Within r²SCAN+rVV10, an N atom (bonded to 2 C and Ga; accepting an H bond from O) of intact adsorbed Ga(NMe2)3 on a-InGaZnO4 with OH coverage of 6.9 nm⁻² (adsorbate coverage of 0.86 per nm²) (remark: one small patch, and a learned potential made the glass; the surface is metastable, as it has a lower form; a bond of the surface opens) is found to have a shortest bond length N-C of 1.46 Å, a longest bond length N-C of 1.47 Å, a bond length N-Ga of 1.94 Å, a hydrogen-bond length from H to its acceptor (accepted from O) of 1.45 Å and a height above the adsorbate-free surface's top heavy atom of 1.9 Å.
An N atom (bonded to 3 C, and to Cu of the surface) of intact adsorbed (3-dimethylaminopropyl)dimethylindium on bare Cu(111) (coverage 1.14 per nm²) was studied in r²SCAN+rVV10 (remark: partly dissociated, with a bond stretched by over 18%; at best metastable, as a reacted form is lower), where its shortest bond length N-C equals 1.47 Å, its longest bond length N-C equals 1.49 Å, its bond length N-Cu (to the surface) equals 2.20 Å and its height above the adsorbate-free surface's top heavy atom equals 2.4 Å.
An N atom (in C2H6N; bonded to 2 C, and to Si of the surface) of reacted Sn(NMe2)4 (split into C6H18N3Sn (on Ge and Si) and C2H6N (on Si)) on clean Si0.5Ge0.5(100)-p(2×2) with buckled dimers (adsorbate coverage of 0.82 per nm²) was studied in r²SCAN+rVV10 (remark: one random arrangement of the alloy; other products may be lower), where its shortest bond length N-C equals 1.45 Å, its longest bond length N-C equals 1.46 Å, its bond length N-Si (to the surface) equals 1.74 Å and its height above the adsorbate-free surface's top heavy atom equals 1.2 Å.
An N atom (in C8H24N4Ta; bonded to 2 C and Ta) of the adsorbed product of the step Ta(NMe2)5 → Ta(NMe2)4* + NMe2* on clean W(110) (adsorbate coverage of 0.88 per nm²) was studied in r²SCAN+rVV10 (remark: the product may have lower forms), where its shortest bond length N-C equals 1.44 Å, its longest bond length N-C equals 1.45 Å, its bond length N-Ta equals 2.05 Å and its height above the adsorbate-free surface's top heavy atom equals 4.6 Å.